First-principles data

Within DFT (PBEsol), CrGa12 in Im-3 is found to have a lowest ω_opt(Γ) (< 0 if imaginary) of 73.94 1/cm.